Q: What does hybrid DFT (HSE06) give for Rh3IrAl4 (P4/mmm) (at 5 GPa)?
A: The calculated band gap is 0.00 eV.